DFT results

Calculations on CsSnP [R3m] with DFT-PBEsol yield a lowest zone-center optical phonon frequency (negative if imaginary) of 67.54 cm⁻¹.
With DFT-r2SCAN, we obtain for rhombohedral Cd₄ZnS₄Se [R3m] a lowest zone-center optical phonon frequency (negative if imaginary) of 28.62 cm⁻¹, an average ε∞ of 5.689 and a polarization-averaged long-wavelength refractive index of 2.385.
Calculations on hexagonal CuIn [P6/mmm] with DFT-HSE06 yield a computed VBM–CBM gap of 0.0 eV.
Calculations on V2S3Se [Pm] (on the lattice of Mo2S3Se) with r2SCAN+rVV10 yield a net magnetization of 0.3 μB per atom.
With DFT-r2SCAN, we obtain for trigonal Mg₂Zn₂SSe₃ [P3m1] (remark: without LO-TO splitting) a highest optical phonon frequency at Γ of 373 cm⁻¹.
Calculations on HT-TiPtGe [Pnma] with PET-OMAD-S (machine-learned potential) yield an isotropic shear modulus μ (Hill approximation) of 69.95 GPa, an aggregate Young's modulus Y (VRH) of 185.2 GPa, a polycrystalline Poisson's ratio ν (Hill average) of 0.324, a polycrystalline P-wave velocity of 4.847 km/s, a shear sound speed (polycrystalline) of 2.474 km/s and a Debye temperature from elastic constants of 332.5 K.
With LC-ωPBE, we obtain for rhombohedral BaCN₂ (barium cyanamide) [R-3m] (-0.5% isotropic strain within the (0001) plane) a computed VBM–CBM gap of 9.2 eV.
With SevenNet-0 (machine-learned potential), we obtain for YCoSi [P4/nmm] a formation energy per atom of -0.8 eV/atom.